compound & symmetry & system & theory & result & lab value \\
\hline
Cu$_{2}$AgO$_{4}$ & C2/c & Pt substitutional on Cu (Pt$_{\mathrm{Cu}}$), 1 in 8 & PBEsol & density of states within about 0.4 eV of the Fermi level 0.397 states/eV per atom & - \\
La2SiO5 & P21/c & V substituting for Si, 1 in 4 & HSE06 & calculated widest gap near the Fermi level 2.981 eV; calculated gap between filled and empty levels 2.981 eV; net spin moment of the cell 1 μB; largest spin moment on one atom 0.743 μB & La2SiO5 (P21/c): optical gap 4.94 eV (undoped, indirect Tauc plot, diffuse reflectance) \\